Calculations on C6H4N3Cl (P-1) with r2SCAN+rVV10 shifted to the HSE06 gap yield a refractive index at 589 nm nearly normal to the ac plane of 1.58, a RI at 589 nm (almost normal to the bc plane) of 2.08 and a n(589 nm) at 7° from c of 2.30.